With r2SCAN+rVV10, we obtain for CoCp2 adsorbed on hydroxylated monoclinic HfO2(001), with 7.6 bridging OH per nm² (coverage 0.95 per nm², intact) a shortest interfacial H-Hf bond, adsorbate H to substrate Hf of 2.60 Å, a largest change in Co–C bond distance upon adsorption of -0.051 Å and a largest C-C bond length change, adsorbed minus free molecule of 0.026 Å.